DFT results

1. outward hopping of atomic O at the Ru(101̄0) facet, the most weakly bound atom of an adsorbed layer of 10.1 O atoms/nm² (7 per cell), with the others left on the surface, from its most stable site up to 2.15 Å deep to that on the surface: r2SCAN+rVV10 on rescaled rev-vdW-DF2 geometries (remark: not checked against measurements; a lower route may have been missed; the saddle leads to a state with another adatom moved; not the effective barrier, as the route passes a lower minimum that would trap the atom) energy of the saddle point relative to the starting site, without zero-point energy 0.32 eV